DFT results

NbAg in Pm-3m | rSCAN | alloy formation energy referenced to the Im-3m phases of niobium and silver 544.2 meV/atom
ordered Sc0.25In0.5Al0.25N in I-4 | DFT (r2SCAN) | volume 13.8 Å3/atom
ZrBi in P213, neutral zirconium interstitial, supercell of 32 atoms, under zirconium-rich conditions | hybrid DFT (HSE06) (remark: doubtful: it includes the strain energy of another functional's geometry) | formation enthalpy 4.19 eV
Pt3TeS3Se2 in P3m1, neutral fluorine interstitial defect, 36-atom supercell, elemental reference states | rVV10 | formation enthalpy -1.28 eV
FrVTe2 in C2/c, (001) facet, 11.3 Å thick film | r2SCAN+D3(BJ)-ATM | electronic DOS in a window of about ±0.2 eV centered on the Fermi energy 0.337 states/eV per atom | spin polarisation in the vicinity of the Fermi level 100 % | maximum local spin moment 2.214 μB
SrGa5 in P6/mmm, (11-20) facet, 9.1 Å thick film | DFT (r2SCAN) | E_surf 0.64 J/m²
CuIr3In8 in Pm-3m | PET-MAD-S 1.6 (machine-learned potential) | heat of formation -0.23 eV/atom
Y8PtSe3S4 in R-3m, neutral selenium vacancy, 32-atom supercell, elemental reference states | hybrid DFT (HSE06) (remark: doubtful: it includes the strain energy of another functional's geometry) | formation enthalpy 4.23 eV
IrNi3Se8 in P-3m1, sheet, 2 layers | DFT-PBEsol | WF 5.06 eV
Ti2NbSb in P4/mmm | PET-OMat-S (machine-learned potential) | elastic modulus C44 55.40 GPa | Poisson's ratio (Voigt–Reuss–Hill average) 0.306 | aggregate compressional wave velocity VP 5.303 km s⁻¹ | polycrystalline shear wave velocity 2.806 km s⁻¹ | Debye characteristic temperature from elastic data 354.4 K
Ti3Ni4 in R-3, Zr substituting for Ni (8-fold site), 12.5% Zr | AM05 | electronic DOS in a window of about ±0.4 eV centered on the Fermi energy 1.093 states/eV per atom
Ti4Mo in P-1 | DFT (LDA) | electronic DOS in a window of about ±0.4 eV centered on the Fermi energy 1.445 states/eV per atom
BeZnSe2, (010) film, approximately 8 Å thick, {110} in cubic notation, with tellurium replacing the outermost selenium | DFT-PBEsol | VBM depth below vacuum 4.63 eV
La8Ir3RhAu3 in R-3m, neutral lanthanum vacancy (6-fold site), supercell of 30 atoms | MS0 | electronic DOS in a window of about ±0.4 eV centered on the Fermi energy 0.572 states/eV per atom
Ti2W2C3 in R3m, niobium-on-titanium substitution (3-fold site), 1/8 substitution | DFT-PBEsol | electronic DOS in a window of about ±0.4 eV centered on the Fermi energy 0.419 states/eV per atom
PbCdSnTe3 in Imm2, (100) surface, 4.4 Å film | DFT (r2SCAN) | computed band-gap energy 1.06 eV
Na2ScO6I in R-3, (11-20) surface, 11.0 Å film | r2SCAN+D3(BJ) | E_surf 1.72 J/m²
NiTi in Pnma, (001) facet, 10.1 Å thick film | DFT (LDA) | WF 3.77 eV
Nb6SnS8 in P-3, oxygen-on-sulfur substitution (6-fold site), 1/16 substitution | DFT-PBEsol | unit-cell edge length a 9.414 Å | c 3.318 Å | doped-site bond distance d_avg, averaged over the 6 nearest neighbours 2.429 Å | relative change in mean atomic volume -2.296 %
cesium hexabromouranate(IV) in Fm-3m | PBEsol+U | maximum local spin moment 2.119 μB
cubic Laves phase NbCo2, ruthenium-on-cobalt substitution, 1/16 substitution | hybrid DFT (HSE06) | substitution energy -0.64 eV
Ba2SrS3 in P-3m1, (10-10) facet, 7.6 Å thick film | DFT-PBEsol | VBM depth below vacuum 4.84 eV
TaVSi in P4/nmm | hybrid DFT (HSE06) | electronic DOS in a window of about ±0.2 eV centered on the Fermi energy 0.394 states/eV per atom
ordered BeHg0.5Zn0.5Te1.25Se0.75 in Cm | hybrid DFT (HSE06) (remark: doubtful: it includes the strain energy of another functional's geometry) | mixing energy relative to Be2HgZnTe4 and Be2HgZnSe4 in the P3m1 structure 16.23 meV/atom
CrBr2 in P42/mnm, (001) surface, 3.7 Å film | r2SCAN+SOC | VBM depth below vacuum 5.72 eV
NbW2 in P-3m1, (10-10) facet, 7.8 Å thick film | MS-B86bl (remark: doubtful: it includes the strain energy of another functional's geometry) | E_surf 3.40 J/m²
FeCr2Se4 in C2/m, (010) facet, 7.2 Å thick film | HSE12 | maximum local spin moment 3.583 μB
Cd4S2SeTe in Amm2 | r2SCAN+D3(BJ) (remark: doubtful: it includes the strain energy of another functional's geometry) | heat of formation -0.69 eV/atom
ScZr5Rh6 in Cmmm | DFT (r2SCAN) | electronic DOS in a window of about ±0.4 eV centered on the Fermi energy 0.860 states/eV per atom
Mg4SeSTe2 in I-4 | SCAN+rVV10 | hole effective mass mh* harmonically averaged over directions 0.756 m0 | mixing energy relative to Mg2SeTe and Mg2STe in the I-42d structure 0.939 meV/atom
FePt3 in P63/mmc, (0001) facet, 8.9 Å thick film | DFT-PBEsol | WF 5.48 eV
cobalt sulfarsenide in Pmn21 | DFT-PBEsol | electronic DOS in a window of about ±0.4 eV centered on the Fermi energy 0.164 states/eV per atom